Task: estimate the r²SCAN+rVV10 result for C10H20CuN2O4 in P1.
Answer: hole mass along an axis tilted 19° from [1−10] 4.8 m_0 and hole band mass in a direction inclined at 19° to [100] 20 m_0

Q: What does r²SCAN+rVV10 give for orthorhombic Ca5Te4Se in Immm?
A: The effective mass of holes in the a direction is 0.29 m_0, the m_h* along c is 0.78 m_0 and the effective hole mass parallel to b is 0.81 m_0.

Task: estimate the r²SCAN+rVV10 result for C9H10AgNO3 in P21.
Answer: effective hole mass parallel to b 1.9 m_0, hole band mass in a direction inclined at 19° to [100] 2.0 m_0 and hole effective mass at 19° from the c* axis 4.1 m_0

Task: estimate the r2SCAN result for Rb4TlF5 in I4.
Answer: valence-band hole effective mass within the ab plane 20 m_0 and m_h* along c 0.72 m_0

Task: estimate the r²SCAN+rVV10 result for orthorhombic TlCaI3 (thallium calcium iodide) in Cmcm.
Answer: effective mass of holes in the a direction 1.4 m_0, effective hole mass parallel to b 1.5 m_0 and m_h* along c 2.6 m_0

Task: estimate the r²SCAN+rVV10 result for rhombohedral KBiIn2Cl6 (potassium bismuth indium chloride) in R3.
Answer: valence-band hole effective mass within the ab plane 4.3 m_0 and m_h* along c 2.9 m_0

Task: estimate the r²SCAN+U+rVV10 result for monoclinic Co(H2PO4)2·2H2O in P21/c.
Answer: hole mass along an axis tilted 14° from [10−1] 14 m_0, effective hole mass parallel to b 18 m_0 and hole mass along an axis tilted 18° from [101] 38 m_0

Task: estimate the r2SCAN result for monoclinic GeAs2O4 in P21/c.
Answer: m* of holes at 4° from the c-axis 1.1 m_0, effective hole mass parallel to b 2.9 m_0 and hole effective mass at 4 degrees from the direction perpendicular to the bc plane 7.7 m_0

Q: What does r²SCAN+rVV10 give for monoclinic InPuBr4 (indium plutonium bromide) in C2/c?
A: The hole effective mass at 16° from the c* axis is 31 m_0.

Q: What does r²SCAN+rVV10 give for orthorhombic LuPoBr in Pmmn?
A: The effective mass of holes in the a direction is 0.17 m_0, the effective hole mass parallel to b is 0.47 m_0 and the m_h* along c is 8.2 m_0.

Q: What does r2SCAN give for LaGaO3 in P4/mbm?
A: The valence-band hole effective mass within the ab plane is 1.1 m_0 and the m_h* along c is 1.4 m_0.

Task: estimate the r²SCAN+rVV10 result for monoclinic PuNa2SbTe4 in P2/m.
Answer: effective hole mass parallel to b 0.19 m_0, hole mass along an axis tilted 11° from [10−1] 3.3 m_0 and hole mass along an axis tilted 11° from [101] 7.6 m_0

Q: What does r²SCAN+rVV10 give for triclinic C20H18I4N4O2 in P-1?
A: The effective mass of holes in the a direction is 0.059 m_0 and the hole effective mass at 7° from the c* axis is 4.8 m_0.

Q: What does r²SCAN+U give for monoclinic Ni2CoP2O8 in P21?
A: The effective mass of holes in the a direction is 9.7 m_0 and the effective hole mass parallel to b is 14 m_0.

Task: estimate the r2SCAN result for orthorhombic Ca2Ag3F7 (calcium silver fluoride) in Cmc21.
Answer: m_h* along c 3.9 m_0 and effective hole mass parallel to b 9.2 m_0

Task: estimate the r²SCAN+rVV10 result for trigonal Ag2PtI6 (silver platinum iodide) in P-31m.
Answer: valence-band hole effective mass within the ab plane 2.2 m_0 and m_h* along c 1.8 m_0

Task: estimate the r²SCAN+rVV10 result for monoclinic C6H16In2N2Se5 in C2/c.
Answer: hole mass along an axis tilted 5° from [101] 4.8 m_0, hole effective mass along [10−1] 7.0 m_0 and effective hole mass parallel to b 16 m_0

Task: estimate the r2SCAN result for triclinic AgKS2O7 in P-1.
Answer: effective mass of holes in the a direction 1.1 m_0

Task: estimate the r²SCAN+rVV10 result for monoclinic CsHgBr3 (cesium mercury bromide) in C2/c.
Answer: effective hole mass parallel to b 1.5 m_0, hole effective mass at 19° from the c* axis 2.1 m_0 and hole band mass in a direction inclined at 19° to [100] 2.9 m_0

Q: What does r2SCAN give for tetragonal TlSr2Al2F11 (thallium strontium aluminum fluoride) in I4/mmm?
A: The valence-band hole effective mass within the ab plane is 14 m_0 and the m_h* along c is 30 m_0.

Q: What does r2SCAN give for triclinic LAMOX in P1?
A: The m* of holes at 6° from the c-axis is 3.1 m_0, the hole effective mass at 5 degrees from the direction perpendicular to the bc plane is 13 m_0 and the effective hole mass parallel to b is 24 m_0.

Task: estimate the r²SCAN+rVV10 result for Na2Y2NpSe6 in C2/m.
Answer: hole band mass in a direction inclined at 2° to [100] 4.1 m_0, effective hole mass parallel to b 8.6 m_0 and hole effective mass at 2° from the c* axis 27 m_0

Task: estimate the r2SCAN result for rhombohedral Ga2BaSb2O7 in R32.
Answer: valence-band hole effective mass within the ab plane 3.4 m_0 and m_h* along c 1.0 m_0

Task: estimate the r²SCAN+rVV10 result for monoclinic mercurous azide in P21/c.
Answer: effective hole mass parallel to b 0.44 m_0, hole band mass in a direction inclined at 7° to [100] 0.83 m_0 and hole effective mass at 7° from the c* axis 11 m_0